DFT results

At the r2SCAN+rVV10 shifted to the HSE06 gap level, lithium aluminum bromide in I-4, tetragonal shows a direct absorption onset at α = 1 μm⁻¹ of 5.89 eV, a calculated offset of the absorption onset above the band gap of 0.17 eV, a direct absorption onset at α = 10 μm⁻¹ of 6.46 eV, a direct optical absorption coefficient α at λ = 589 nm of 0.00 per μm and an ideal solar cell efficiency for a 0.5 μm thick absorber with direct absorption only of 0.0 %. At the r2SCAN level, Mg$_2$Cr$_3$VS$_8$ in R$\bar{3}$m shows a Pugh's ductility index (B/G) of 3.24, a longitudinal sound velocity of 6.21 km s⁻¹, a shear sound velocity of 2.91 km s⁻¹, an average speed of sound of 3.27 km s⁻¹, a T$_{Debye}$ of 365 K and a minimum lattice contribution to the thermal conductivity of 0.94 W/m-K.